First-principles data

According to GGA-PBE, rhombohedral KNbO₃ (#160) (ε_biax = +1.6% in the (0001) plane) has a lowest zone-center optical phonon frequency (negative if imaginary) of 158.9 cm^-1. According to DFT-LDA, Sb2Te (P4/nmm) has an average DOS within approximately ±0.2 eV of the Fermi level of 0.508 states/eV per atom. According to GGA-PBEsol, CuAlTe2 (P3m1) has a cell volume per atom of 27 Å³/atom. According to r²SCAN, W3Mo5N8 (P3m1) has an average DOS within approximately ±0.4 eV of the Fermi level of 0.352 states/eV per atom. At the MACE-MPA-0 (machine-learned potential) level, HfTa (#141) (remark: doubtful: it relaxed to a cell whose proportions differ from the given one's by over 8%) shows a cell volume per atom of 20 Å³/atom. At the PET-OMAD-S (machine-learned potential) level, HfZrO4 (P-4m2) (+1% uniaxial strain along [100]) shows an E(ε) − E(0) of 0.813 meV/atom and a uniaxial normal stress (compression negative) of 2.389 GPa. At the AM05 level, GeSi₂ (#44) (under 2 GPa) shows a lowest zone-center optical phonon frequency (negative if imaginary) of 96.48 cm^-1. At the GGA-PBE level, BaAl₂ZrO₆ (#44) shows a cell length a of 5.521 Å, a unit-cell edge length b of 7.611 Å, a c-axis length of 5.372 Å, a D_calc of 5.569 g/cc and an avg. NN distance rNN of 2.009 Å.